Simulation summary

When a Zn atom (bonded to 4 O; 3.64 Å from the defect) at an O vacancy with one H 2.5 Å away (charge -1; as H on metal; the missing O was bonded to 2 In and 2 Zn; the metals nearest to the vacant site are In at 1.6 Å, In at 1.9 Å, In at 2.5 Å, Zn at 2.5 Å and Zn at 2.8 Å) in amorphous In-Ga-Zn-O (In:Ga:Zn = 5:1:6) is calculated with DFT-r2SCAN (remark: such values missed their lab check; a learned potential made the glass; it may ionize in a larger cell; metals trap two of the electrons, and in HSE06 such forms are almost never as stable as charge +1; includes a lasting rearrangement of the glass), the ⁶⁷Zn quadrupole coupling constant (C_Q) is 14.0 MHz and the asymmetry parameter η of the electric field gradient tensor is 0.61. When a Zn atom (bonded to 4 O at 1.93 to 2.00 Å) in amorphous In-Ga-Zn-O (In:Ga:Zn = 1:3:6) (defect-free quenched configuration #5) is calculated with r²SCAN with semicore states (remark: such values missed their lab check; a learned potential made the glass), the ⁶⁷Zn quadrupole coupling constant (C_Q) is 20.0 MHz. When a Zn atom (bonded to 4 O; 3.86 Å from the defect) at interstitial H (charge +1; as a hydroxyl; nearest metals Zn at 2.4 Å, Zn at 2.5 Å, Zn at 2.7 Å, In at 2.8 Å and Zn at 3.0 Å) in indium zinc oxide (amorphous, 1 In per 3 Zn) is calculated with HSE06 on r²SCAN geometries (remark: such values missed their lab check; a learned potential made the glass), the ⁶⁷Zn quadrupole coupling constant (C_Q) is -15.9 MHz. When a Zn atom (bonded to 4 O; 3.77 Å from the defect) at an O vacancy with one H 2.6 Å away (charge +1; as H on metal; the missing O was bonded to 1 In and 3 Zn; the metals nearest to the vacant site are Zn at 2.4 Å, Zn at 2.6 Å, Zn at 2.7 Å, In at 2.9 Å and Zn at 3.1 Å) in indium zinc oxide (amorphous, 1 In per 5 Zn) is calculated with DFT-r2SCAN (remark: such values missed their lab check; a learned potential made the glass; includes a lasting rearrangement of the glass; the sign means little, as η is near 1), the ⁶⁷Zn quadrupole coupling constant (C_Q) is -16.5 MHz and the asymmetry parameter η of the electric field gradient tensor is 0.91. When a Zn atom (bonded to 5 O; 2.78 Å from the defect) at interstitial H (charge +1; as a hydroxyl; nearest metals Zn at 2.4 Å, Zn at 2.5 Å, Zn at 2.5 Å, Zn at 2.6 Å and Zn at 2.8 Å) in gallium zinc oxide (amorphous, 1 Ga per 5 Zn) is calculated with DFT-r2SCAN (remark: such values missed their lab check; a learned potential made the glass; includes a lasting rearrangement of the glass), the ⁶⁷Zn quadrupole coupling constant (C_Q) is 24.8 MHz and the asymmetry parameter η of the electric field gradient tensor is 0.61. When a Zn atom (bonded to 5 O; 2.15 Å from the defect) at an O vacancy with two H 3.6 and 3.9 Å away (charge +2; as one H on metal and a hydroxyl; the missing O was bonded to 1 In and 3 Zn; the metals nearest to the vacant site are Zn at 1.7 Å, Zn at 2.2 Å, Zn at 2.2 Å, In at 2.5 Å and Zn at 3.0 Å) in amorphous In-Ga-Zn oxide (In:Ga:Zn = 2:1:3) is calculated with LAK on r²SCAN geometries (remark: such values missed their lab check; a learned potential made the glass), the ⁶⁷Zn quadrupole coupling constant (C_Q) is -24.4 MHz. When a Zn atom (bonded to 4 O at 1.92 to 1.98 Å) in indium zinc oxide (amorphous, 1 In per 2 Zn) (defect-free quenched configuration #3) is calculated with LAK on r²SCAN geometries (remark: such values missed their lab check; a learned potential made the glass), the ⁶⁷Zn quadrupole coupling constant (C_Q) is 17.9 MHz. When a Zn atom (bonded to 4 O; 3.52 Å from the defect) at interstitial H (charge -1; as H on metal; nearest metals Ga at 1.5 Å, Ga at 2.6 Å, Zn at 2.9 Å, Zn at 3.0 Å and Ga at 3.1 Å) in gallium zinc oxide (amorphous, 1 Ga per 2 Zn) is calculated with DFT-r2SCAN (remark: such values missed their lab check; a learned potential made the glass; usually not the lowest form at this charge; includes a lasting rearrangement of the glass), the ⁶⁷Zn quadrupole coupling constant (C_Q) is 24.2 MHz and the asymmetry parameter η of the electric field gradient tensor is 0.19. We ran LAK on r²SCAN geometries on a Zn atom (bonded to 4 O; to 5 O without the defect; 2.07 Å from the defect) at an O vacancy with one H 3.4 Å away (charge -1; as H on metal; the missing O was bonded to 1 Ga and 2 Zn; the metals nearest to the vacant site are Zn at 1.6 Å, Zn at 1.7 Å, Zn at 2.1 Å, Zn at 2.2 Å and Zn at 3.3 Å) in amorphous In-Ga-Zn-O (In:Ga:Zn = 1:1:4) (remark: such values missed their lab check; a learned potential made the glass; it may ionize in a larger cell; metals trap two of the electrons, and in HSE06 such forms are almost never as stable as charge +1; includes a lasting rearrangement of the glass) and found that its ⁶⁷Zn quadrupole coupling constant (C_Q) is 33.6 MHz. We ran LAK on r²SCAN geometries on a Zn atom (bonded to 5 O; 3.07 Å from the defect) at interstitial H (charge +1; as a hydroxyl; nearest metals Zn at 2.4 Å, In at 2.5 Å, Zn at 2.5 Å, In at 2.9 Å and Zn at 3.1 Å) in indium zinc oxide (amorphous, 2 In per 1 Zn) (remark: such values missed their lab check; a learned potential made the glass; the sign means little, as η is near 1) and found that its ⁶⁷Zn quadrupole coupling constant (C_Q) is -17.1 MHz. We ran r²SCAN with semicore states on a Zn atom (bonded to 5 O at 1.94 to 2.20 Å) in amorphous In-Ga-Zn-O (In:Ga:Zn = 1:3:2) (defect-free quenched configuration #8) (remark: such values missed their lab check; a learned potential made the glass) and found that its ⁶⁷Zn quadrupole coupling constant (C_Q) is 14.1 MHz. We ran r²SCAN with semicore states on a Zn atom (bonded to 4 O at 1.91 to 2.08 Å) (the higher in coupling of 2 such) in gallium zinc oxide (amorphous, 1 Ga per 1 Zn) (defect-free quenched configuration #8) (remark: such values missed their lab check; a learned potential made the glass) and found that its ⁶⁷Zn quadrupole coupling constant (C_Q) is 25.7 MHz. When a Zn atom (bonded to 4 O; 3.39 Å from the defect) at an O vacancy holding one H (charge -1; as H on metal; the missing O was bonded to 2 In and 1 Ga; nearest metals In at 1.9 Å, In at 2.1 Å, Ga at 2.4 Å, Ga at 3.3 Å and Ga at 3.4 Å) in amorphous In-Ga-Zn-O (In:Ga:Zn = 3:2:1) is calculated with LAK on r²SCAN geometries (remark: such values missed their lab check; a learned potential made the glass; it may ionize in a larger cell; metals trap two of the electrons, and in HSE06 such forms are almost never as stable as charge +1), the ⁶⁷Zn quadrupole coupling constant (C_Q) is 7.6 MHz. We ran r²SCAN with semicore states on a Zn atom (bonded to 4 O at 1.94 to 2.21 Å) in amorphous In-Ga-Zn-O (In:Ga:Zn = 5:1:3) (defect-free quenched configuration #6) (remark: such values missed their lab check; a learned potential made the glass; the sign means little, as η is near 1) and found that its ⁶⁷Zn quadrupole coupling constant (C_Q) is -28.0 MHz. We ran DFT-r2SCAN on a Zn atom (with a share of the trapped electrons; neighbours O at 1.99, 2.03 and 2.10 Å; nearest metal Ga at 2.46 Å; 1.85 Å from the defect) at an O vacancy with one H 2.2 Å away (charge -1; as H on metal; the missing O was bonded to 2 Ga and 1 Zn; the metals nearest to the vacant site are Ga at 1.2 Å, Zn at 1.9 Å, Ga at 2.4 Å, Ga at 2.7 Å and Zn at 3.1 Å) in gallium zinc oxide (amorphous, 2 Ga per 1 Zn) (remark: such values missed their lab check; a learned potential made the glass; metals trap two of the electrons) and found that its ⁶⁷Zn quadrupole coupling constant (C_Q) is 19.7 MHz and its asymmetry parameter η of the electric field gradient tensor is 0.20. We ran LAK on r²SCAN geometries on a Zn atom (neighbours O at 1.89, 1.95, 2.03 and 2.08 Å; nearest metal Ga at 2.99 Å; 3.84 Å from the defect) at interstitial H (charge +1; as a hydroxyl; nearest metals Ga at 2.3 Å, Zn at 2.3 Å, Ga at 2.7 Å, Ga at 3.0 Å and Ga at 3.6 Å) in amorphous Ga-Zn oxide (Ga:Zn = 5:1) (remark: such values missed their lab check; a learned potential made the glass; the sign means little, as η is near 1) and found that its ⁶⁷Zn quadrupole coupling constant (C_Q) is 18.6 MHz and its asymmetry parameter η of the electric field gradient tensor is 0.90. We ran DFT-r2SCAN on a Zn atom (bonded to 4 O; 3.66 Å from the defect) at an O vacancy with one H 4.0 Å away (charge -1; as H on metal; the missing O was bonded to 1 In, 1 Ga and 1 Zn; the metals nearest to the vacant site are Ga at 1.4 Å, In at 1.7 Å, Zn at 2.2 Å, Zn at 3.3 Å and In at 3.5 Å) in InGaZnO4 in the amorphous state (remark: such values missed their lab check; a learned potential made the glass; metals trap two of the electrons, and in HSE06 such forms are almost never as stable as charge +1) and found that its ⁶⁷Zn quadrupole coupling constant (C_Q) is -22.9 MHz and its asymmetry parameter η of the electric field gradient tensor is 0.85. We ran LAK on r²SCAN geometries on a Zn atom (bonded to 4 O at 1.92 to 1.99 Å) in amorphous In-Ga-Zn-O (In:Ga:Zn = 1:2:1) (defect-free quenched configuration #5) (remark: such values missed their lab check; a learned potential made the glass) and found that its ⁶⁷Zn quadrupole coupling constant (C_Q) is 17.6 MHz. When a Zn atom (neighbours O at 1.90, 1.96, 2.03 and 2.08 Å; nearest metal Zn at 2.68 Å; 3.79 Å from the defect) at interstitial H (charge +1; as a hydroxyl; nearest metals Zn at 2.4 Å, Zn at 2.5 Å, Zn at 2.5 Å, In at 2.6 Å and In at 3.0 Å) in amorphous In-Ga-Zn oxide (In:Ga:Zn = 2:1:2) is calculated with HSE06 on r²SCAN geometries (remark: such values missed their lab check; a learned potential made the glass; includes a lasting rearrangement of the glass), the ⁶⁷Zn quadrupole coupling constant (C_Q) is 18.0 MHz and the asymmetry parameter η of the electric field gradient tensor is 0.87.